## PbHfO3 (Pna21)
r2SCAN results
magnetic moment: 0.00 Bohr magnetons per atom

## NaLuTe$_{2}$ (Fd$\bar{3}$m)
r2SCAN results
calculated density: 6.19 g/cm3
E$_{compound}$ − E$_{competing}$ phases: 7 meV per atom
cohesion energy: 3.98 eV per atom

## KBaAg$_{5}$Al$_{5}$ (Amm2)
r2SCAN results
formation energy from the elements: -0.20 eV per atom

## solid solution of 10% Ge in Si grown at 650 °C and containing 10^19.55 Ga dopant atoms per cm³
VASP (PBEsol) results
remark: in holes, at the solubility limit
log10 of the maximum achievable doping in cm⁻³: 19.51

## Ba$_{2}$CuO$_{2}$I (Pmmn), (001) facet
r2SCAN+rVV10 results
γ$_{surf}$: 0.22 J/m²

## ZnSbF$_{7}$ (Imma)
r2SCAN+rVV10 results
calculated density: 4.01 g/cm3
E$_{compound}$ − E$_{competing}$ phases: 17 meV per atom
cohesion energy: 3.72 eV per atom

## YBi2O4I (P4/mmm), (001) surface
r2SCAN+rVV10 results
semilocal IP: 6.88 eV
depth of the conduction band minimum below the vacuum level in semilocal DFT: 5.03 eV

## H$_{2}$O on the +2%-strained LiF(001) surface
PBE-D3 results
distance from the adsorption site: 2.15 Å
vacuum level shift: 0.078 eV

## RbPbSnTe$_{2}$Cl (Pmn2$_{1}$)
HSE06 results
magnetic moment: 0.00 Bohr magnetons per atom

## Ag(100)|MgO|NiO|NiO
VASP (PBE+U) results
Φ: 3.58 eV
ΔE$_{ord}$: 50.5 meV
work of separation W$_{sep}$: 0.373 J/m²

## KNa2BN2 (I4/mmm), (101) surface
r2SCAN+rVV10 results
γ$_{surf}$: 0.63 J/m²

## CsCl-type ThBi, (211) facet
PBE results
γ$_{surf}$: 0.76 J/m²

## NaAlGeO$_{4}$ (Pc)
r2SCAN results
magnetic moment: 0.00 Bohr magnetons per atom

## UPt (Cmcm)
r2SCAN results
calculated density: 15.70 g/cm3
E$_{compound}$ − E$_{competing}$ phases: -78 meV per atom
cohesion energy: 6.42 eV per atom
electronic density of states at the Fermi level N(E$_{F}$): 1.18 per eV per atom

## zinc-doped GaAs with a dopant concentration of 10^20.3 cm⁻³, grown at 900 °C and anion share 0.65
VASP (PBEsol with hybrid band edges) results
remark: in holes, at the solubility limit
log10 of the maximum achievable doping in cm⁻³: 20.19

## NaNi$_{3}$O$_{6}$ (C2/m), neutral O vacancy defect, O-rich conditions
r2SCAN+U results
E$_{form}$: 1.31 eV